Calculated properties

At the r2SCAN level, a (0 1 0) slab of Ta-W-Mo compound TaWMo₂ in Immm (11.2 Å thick film) shows an electron work function of 4.68 eV.
At the HSE06 level, a (1 1 0) slab of Ti-V-Rh-Ga compound TiVRhGa in F4̄3m (8.6 Å thick film) (remark: doubtful: this k-mesh is coarse for a metal) shows an electron work function of 4.41 eV.
According to r2SCAN, the (001) surface of PuSi in Pnma (11.2 Å film) has an electron work function of 3.52 eV.
According to r2SCAN, a (112̄0) slab of Hf-Cu-Zn compound HfCuZn in P6̄m2 (6.4 Å thick film) has an electron work function of 4.46 eV.
At the r2SCAN level, a (112̄0) slab of Ni-Cu-Al compound Ni₂CuAl₅ in R3m (6.9 Å thick film) shows an electron work function of 4.32 eV.
According to HSE06, a (1 0 0) slab of Sr-La-Pt compound SrLa₄Pt₄ in I4/m (4.8 Å thick film) has an electron work function of 2.94 eV.
According to N12, a nanosheet of S₃Se₅Sn₂V₂ (remark: doubtful) has an electron work function of 5.55 eV.
At the PBEsol level, a (1 1 0) slab of Hf-Ta-Ni compound Hf₂TaNi in P4/mmm (13.2 Å thick film) shows an electron work function of 4.15 eV.
At the N12 level, a (1 1 0) slab of Ca-In-Sn-Bi compound CaIn₂SnBi₂ in Pmc2₁ (8.6 Å thick film) shows an electron work function of 3.19 eV.
At the r2SCAN level, a (100) film of Co2PtSi2 (about 13 Å thick (on the ordered crystal's own axes), with Ru for the outermost Co) shows an electron work function of 4.54 eV.
At the HSE06 level, a film with its surfaces parallel to the (001) planes of Pt-Ag-Cu compound Pt₃AgCu₈ (thickness ≈ 13 Å, indexed as {111} in the underlying cubic cell, Ni substituted for the outermost Cu) (remark: doubtful: the cells may differ in a second way, such as a distortion that only some of them made, so their differences needn't come from the stated change) shows an electron work function of 4.62 eV.
According to SG4, a (1 0 1) slab of Zr-Ir-Pt compound Zr₄IrPt in P4/mcc (4.2 Å thick film) has an electron work function of 3.45 eV.
According to PBEsol, a (1 1 0) slab of Nb-Ni-Al compound NbNi₂Al in P4/mmm (17.6 Å thick film) has an electron work function of 4.46 eV.
According to r2SCAN, a (101̄1) slab of AlB2-type B₂Ta in P6/mmm (12.4 Å thick film) has an electron work function of 4.39 eV. In the lab, B2Ta (P6/mmm) shows a work function of 4.06 eV (extrapolated to 0 K from linear high-temperature dependence).
According to r2SCAN, the (010) surface of MgScGa in Pnma (8.7 Å film) has an electron work function of 3.80 eV.
According to r2SCAN+SOC, a (1 0 0) slab of BC₂LaY in I4mm (7.5 Å thick film) (remark: doubtful: the cells may differ in a second way, such as a distortion that only some of them made, so their differences needn't come from the stated change) has an electron work function of 3.63 eV.
At the PBEsol level, the (010) surface of CoPt2Cu4 in Immm (9.0 Å film) shows an electron work function of 5.01 eV.
According to PBEsol, a (112̄0) slab of CClGd₂ in R3̄m (3.6 Å thick film) has an electron work function of 2.82 eV.
At the HSE06 level, a (1 1 0) slab of Ta-W compound Ta₅W in P4/mmm (4.6 Å thick film) shows an electron work function of 4.72 eV.
At the r2SCAN level, a (1 0 1) slab of O₂TeU₂ in I4/mmm (11.1 Å thick film) (remark: doubtful) shows an electron work function of 2.45 eV.
According to PBEsol, a film with its surfaces parallel to the (001) planes of Mo-Pt compound MoPt₂ (~12 Å thick, outermost Pt replaced by Pd) has an electron work function of 5.19 eV.
At the AM05 level, the (11-20) surface of LaRuCo2 in R3m (6.2 Å film) shows an electron work function of 3.01 eV.
According to LDA, a (1 0 0) slab of calcium iron cobalt carbide CaFeCoC₂ in I4̄m2 (5.1 Å thick film) (remark: doubtful) has an electron work function of 4.08 eV.
According to PBEsol, a (101̄0) slab of Ag-Al compound Ag₅Al in P3̄m1 (10.0 Å thick film) has an electron work function of 4.32 eV.
At the PBEsol level, a (1 0 0) slab of Pd-Au-Al compound Pd₂Au₈Al in C2/m (13.8 Å thick film) shows an electron work function of 4.94 eV.
According to PBEsol, a (1 0 0) slab of Y-Ir-Ni compound Y₂IrNi in P2₁/m (10.4 Å thick film) has an electron work function of 2.88 eV.
According to r2SCAN, a (101̄0) slab of Fe-Co compound FeCo₅ in P6̄2m (11.1 Å thick film) has an electron work function of 4.48 eV.
According to r2SCAN, a (101̄0) slab of Ti-Ta-Sn compound Ti₃TaSn₂ in P3̄m1 (8.1 Å thick film) has an electron work function of 4.26 eV.
According to HSE12s+SOC, a (0 1 0) slab of zirconium niobium carbide ZrNb₂C₃ in Immm (4.5 Å thick film) has an electron work function of 3.08 eV.
At the LDA level, a sheet of NbSn2S6 in P-31m (3 layers) (remark: doubtful: the cells may differ in a second way, such as a distortion that only some of them made, so their differences needn't come from the stated change) shows an electron work function of 6.23 eV.
According to r2SCAN+SOC, a (0001) slab of platinum gallium silicide Pt₆Ga₈Si in R3̄ (10.5 Å thick film) has an electron work function of 4.25 eV.
According to PBEsol+SOC, a (101̄1) slab of hcp Ni (3.7 Å thick film) has an electron work function of 5.08 eV. When Ni (phase not stated) is measured, the work function is 5.15 eV (clean surface in vacuum).